Q: What does r²SCAN give for rhombohedral Al2Fe15Nd2 (R-3m, rhombohedral)?
A: The volume is 14.4 Å³/atom.

Task: estimate the r²SCAN result for Mg2Ir12P7 (P-6).
Answer: states at the Fermi level per eV per atom of its element (Ir 5d) 0.56 and states at the Fermi level per eV per atom of its element (P 3p) 0.18

Q: What does r²SCAN give for LaRhZnGe2 (I-4m2)?
A: The states at the Fermi level per eV per atom of its element (La 5d) is 0.62, the states at the Fermi level per eV per atom of its element (La 4f) is 0.085, the states at the Fermi level per eV per atom of its element (Rh 4d) is 0.69, the states at the Fermi level per eV per atom of its element (Zn 3d) is 0.019, the states at the Fermi level per eV per atom of its element (Ge 4s) is 0.038 and the states at the Fermi level per eV per atom of its element (Ge 4p) is 0.31.

Q: What does r²SCAN give for PbCu2F6 (C2/m)?
A: The distance to the next valence band of its spin is 0.00 eV.

Task: estimate the r²SCAN result for cubic Hg3PdCs (Pm-3m, cubic).
Answer: nearest neighbours (Pd–Hg) 2.69 Å and nearest neighbours (Cs–Hg) 3.81 Å

Task: estimate the r2SCAN+rVV10 result for monoclinic Sn2MgBr6 (C2/m, monoclinic).
Answer: mean Bader charge (Mg) 1.71 e, mean Bader charge (Sn) 1.18 e and mean Bader charge (Br) -0.68 e

Task: estimate the r²SCAN result for YMo3B7 (Pnma) (remark: metallic, and in good metals electrons carry most of the heat).
Answer: bulk over shear modulus 1.33, longitudinal sound speed 8.77 km/s, transverse sound speed 5.37 km/s, mean sound speed 5.93 km/s, Debye temperature 821 K and minimum lattice thermal conductivity 2.3 W/(m K)

Q: What does r2SCAN+U give for huntite-type TbCr3B4O12 (remark: 4f levels left out)?
A: The calculated least direct gap is 3.28 eV.

Task: estimate the HSE result for orthorhombic NaBO4H4 (P2_12_12_1, orthorhombic).
Answer: calculated band gap 7.21 eV

Task: estimate the r²SCAN result for hexagonal V2Ti3P3 (P6_3/mcm, hexagonal).
Answer: resistivity times mean free path along worst axis 25.9 ×10⁻¹⁶ Ω m²

Q: What does r²SCAN give for La2ScAlS6 (P21/c)?
A: The elastic constant (C11) is 111 GPa, the elastic constant (C12) is 65.3 GPa, the elastic constant (C13) is 56.9 GPa, the elastic constant (C22) is 132 GPa, the elastic constant (C23) is 61.7 GPa and the elastic constant (C33) is 142 GPa.

Task: estimate the r2SCAN+rVV10 result for rhombohedral AmFrBr6 (R-3m, rhombohedral).
Answer: distance to the next valence band of its spin 0.17 eV

Q: What does r²SCAN give for La3MgPt8 (R3m)?
A: The permittivity at 633 nm (ε1) is 2.6 and the permittivity at 633 nm (ε2) is 20.

Q: What does r2SCAN+rVV10 give for orthorhombic AlMnCs2Te4 (Fddd, orthorhombic)?
A: The Curie Weiss temperature is 7.9 K.

Task: estimate the r2SCAN+U result for cubic quadruple perovskite Mn7PbO12.
Answer: elastic constant (C11) 294 GPa, elastic constant (C12) 147 GPa and elastic constant (C44) 72.0 GPa

Q: What does r²SCAN give for tetragonal Zr2Sr3O7 (I4/mmm, tetragonal)?
A: The shear modulus is 80.1 GPa, the Young's modulus is 202 GPa, the Poisson ratio is 0.26, the density is 5.16 g/cm³, the hydrostatic bulk modulus is 140 GPa and the universal anisotropy index is 0.26.